Calculated properties

Crystal & Functional & Remark & Vibrational thermal conductivity at 300 K [W/(m K)] \\
\hline
non-crystalline FeP (atomic ratio Fe:P = 84:16) & r²SCAN & a learned potential made the glass; this method failed its lab check & 0.93 \\
non-crystalline Mo7Co3 & r²SCAN & a learned potential made the glass; some cells are partly ordered; this method failed its lab check & 0.79 \\